First-principles data

## NaLiSrSiO4 (I-4), (001) in-plane biaxial strain of -3%, no out-of-plane cell relaxation
r²SCAN results
lowest Γ-point phonon frequency excluding acoustic modes (imaginary reported as negative): 175.4 cm^-1
average high-frequency dielectric constant: 2.839
isotropically averaged refractive index n(λ → ∞): 1.685
birefringence Δn (ne − no): 0.022